Calculated properties

Calculations on GaAl5P5As [#6] with evGW0@r2SCAN yield a calculated widest DOS gap near the Fermi level EF of 2.280 eV and a calculated HOMO-LUMO gap of 2.280 eV.